{"formula": "seifertite (SiO2)", "sg": "Pbcn", "case": "at 8 GPa", "xc": "DFT (PBE)", "enthalpy relative to the Pa-3 structure [meV/atom]": -291.9}